crystal; symmetry; case; theory; remark; result
ordered Mg0.25Cd0.25Zn0.5S0.75Se0.25; Cm; -; revTPSS; -; hole mass (harmonic mean over directions) 0.438 m_e
Mo3Ir; Pm-3n; ε_[111] = +2%, uniaxial; PBEsol; -; "density of states within about 0.2 eV of the Fermi level 1.125 states/eV per atom; energy relative to the unstrained cell 4.876 meV/atom; uniaxial stress, positive in tension 4.989 GPa"
palladium selenate (PdSeO4); C2/c; +3.6% uniaxial deformation along [100], cell otherwise fixed; PBEsol; -; "lowest optical phonon at the zone centre (negative if imaginary) 91.54 cm⁻¹; mean electronic relative permittivity 4.718; long-wavelength refractive index (mean over directions) 2.172"
RbNa2H3; Immm; -; r²SCAN; -; "mean electronic relative permittivity 2.761; long-wavelength refractive index (mean over directions) 1.662"
Ag2CaCl4; C2/m; -; PBEsol; -; "transverse speed of sound in a polycrystal 1.374 km/s; elastic Debye temperature 157.4 K"
BaCaO2; P63/mmc; -; PBEsol; -; energy of formation -2.76 eV/atom
MgYZnGa; F-43m; same cell size and shape as MgYAuGa; PBEsol; without LO-TO splitting; top optical phonon 209 cm-1
Hf2Zr3N4; P-3m1; -; WC; -; density of states within about 0.2 eV of the Fermi level 0.508 states/eV per atom
Pd7Ni; Fm-3m; -; PBEsol; -; volume 14.2 Å³/atom
Mg2SeI2; P-3m1; -; r2SCAN+D3(BJ); doubtful; lattice thermal conductivity along the c axis at 300 K 0.613 W/(m K)
Ba2OsBiO6; R-3; pressurized to 6 GPa; r2SCAN+SOC; not the ground state; net moment 0.29 μB/atom
MgCuIn; F-43m; -; LDA; without LO-TO splitting; top optical phonon 234 cm-1